Simulation summary

formula; space group; case; functional; remark; formation energy [eV per atom]
Nb2Si6C5Ge3; P3m1; -; DFT (LDA); doubtful: it includes the strain energy of another functional's geometry; 0.11
Hg2MgS3; #31; -; DFT (PBEsol); -; -0.58
TaMo3S6Se2; Pm; -; DFT (r2SCAN); doubtful: it includes the strain energy of another functional's geometry; -0.96
Sn2CGe; #8; -; optB88-vdW; -; 0.62
HgSnSe2; -; two-dimensional (2D) nanosheet; SevenNet-l3i5 (machine-learned potential); -; -0.20
TaMoTe4; P-6m2; -; rev-vdW-DF2; -; -0.28
PtTiZr2Si4; #6; -; DFT (r2SCAN); -; -0.67
MoTiN2; #187; -; r2SCAN+D3(BJ)+SOC; -; -1.15
GeSb2S4; R3m; -; r2SCAN+rVV10; doubtful: it includes the strain energy of another functional's geometry; -0.25
GaIn5P6; #115; -; DFT (PBE); -; -0.25
InAl3O6; Cm; -; r2SCAN+rVV10; doubtful: it includes the strain energy of another functional's geometry; -2.89
BiSbO4; I41/a; -; WC; doubtful: it includes the strain energy of another functional's geometry; -1.24
AlScN2; #5; -; DFT (PBE); -; -1.43
CrCo2O5; #63; -; PBE+U; -; -1.47
NbHfN2; #123; -; PET-OMat-S (machine-learned potential); -; -1.37
MnW; #221; -; DFT (PBEsol); doubtful: it includes the strain energy of another functional's geometry; 0.12
Cu2In2S3Se; C2; -; MS2; doubtful: it includes the strain energy of another functional's geometry; -0.45
GaInSc2N4; #156; P3m1 order with 30% unlike pairs; PET-OMat-S (machine-learned potential); -; -0.93
InSbSe2Te; R3m; -; DFT (r2SCAN); doubtful: it includes the strain energy of another functional's geometry; -0.35
Nb4S3Se5; Cm; -; PBE+D3(BJ); -; -0.97
Cu3CdO4; #6; -; DFT (PBE); -; -0.51
NbTi4N5; #12; -; DFT (PBEsol); -; -1.81
W2Sn2S7Se; #156; -; PBE+D3(BJ); -; -0.45
Sn3Ag5Au4; #156; -; SevenNet-l3i5 (machine-learned potential); -; -0.04